DFT results

Calculations on Sn3S4Te2 (space group P3m1) (+1% biaxial strain in the (0001) plane) with rev-vdW-DF2 yield a N(E) within ~0.2 eV of E_F of 0.335 states/eV per atom, an energy relative to the unstrained structure of 1.513 meV per atom and an average in-plane stress (σ_xx + σ_yy)/2 (tensile > 0) of 1.013 GPa.
With r2SCAN+rVV10, we obtain for Hf2TiTe6 (space group C2/m, monoclinic) a N(E) within ~0.2 eV of E_F of 0.274 states/eV per atom.
Calculations on AgGaSeTe (space group R3m, rhombohedral) with r2SCAN+D3(BJ) yield a N(E) within ~0.2 eV of E_F of 0.705 states/eV per atom.
Calculations on Ru6AgCu (space group C2/m, monoclinic) (in the Co6AgCu lattice) with DFT-PBEsol yield a N(E) within ~0.2 eV of E_F of 1.070 states/eV per atom.
Calculations on Cd3In2Al (space group Cmmm) (-2.4% biaxial strain in the (001) plane) with DFT-PBEsol yield a N(E) within ~0.2 eV of E_F of 0.365 states/eV per atom and an average in-plane stress (σ_xx + σ_yy)/2 (tensile > 0) of -2.446 GPa.
With DFT (LDA), we obtain for ZrAl3-type Pd3In (space group I4/mmm, tetragonal) (biaxially strained by +1% in the (001) plane, cell otherwise fixed) (remark: doubtful: the average over energy may be far from the value at the Fermi level itself, and can even change the other way) a N(E) within ~0.2 eV of E_F of 0.434 states/eV per atom.
Calculations on Rh4NiAl5 (space group P4/mmm, tetragonal) (in the Co4NiAl5 lattice) with MS1 yield a N(E) within ~0.2 eV of E_F of 0.331 states/eV per atom.
With r2SCAN+SOC, we obtain for Y3Ga2PbGe (space group Cm, monoclinic) a N(E) within ~0.2 eV of E_F of 0.537 states/eV per atom.
Calculations on Ti3Mn2Pd (space group P4/mmm, tetragonal) with AM05 (remark: doubtful: the average over energy may be far from the value at the Fermi level itself, and can even change the other way) yield a N(E) within ~0.2 eV of E_F of 0.494 states/eV per atom.
With DFT-PBEsol, we obtain for CrMoO6 (space group P4/mmm) (at 7.5 GPa) a N(E) within ~0.2 eV of E_F of 0.464 states/eV per atom.
With DFT-HSE06, we obtain for TaZn7 (space group Fm-3m, cubic) a N(E) within ~0.2 eV of E_F of 0.175 states/eV per atom.
With DFT-PBEsol, we obtain for Nb2SiC (space group P6_3/mmc, hexagonal) a N(E) within ~0.2 eV of E_F of 0.361 states/eV per atom.
Calculations on WTi2Si2C5 (space group R3m, rhombohedral) (under an applied pressure of 10 GPa) with DFT-PBEsol yield a N(E) within ~0.2 eV of E_F of 0.325 states/eV per atom.
With DFT-PBEsol, we obtain for HfTa2NbC3 (space group R3m) a N(E) within ~0.2 eV of E_F of 0.484 states/eV per atom.
With r2SCAN+rVV10, we obtain for Y4Au2ZnGa (space group R-3m, rhombohedral) a N(E) within ~0.2 eV of E_F of 0.612 states/eV per atom.
With v2-sregTM, we obtain for Co3N (space group P6322) (no spin) a N(E) within ~0.2 eV of E_F of 1.714 states/eV per atom.